Computed values

formula & symmetry & method & remark & result \\
\hline
CrRh4CuGa2 & P4/mmm & PET-OMat-S (machine-learned potential) & - & E_f -0.39 eV per atom \\
RhCo3Zn4 & P4/mmm & DFT-HSE06 & doubtful: the cell isn't fully relaxed; without LO-TO splitting & ω_max(Γ) 227 cm⁻¹ \\
K4H3Br & Pmmm & DFT-PBEsol & - & bulk modulus K 15 GPa \\
Cs2SeF2Br3Cl & Fmm2 & r²SCAN+D3(BJ)-ATM & - & largest normal-mode wavenumber at the simulation cell's Brillouin-zone center 447.8 cm⁻¹ \\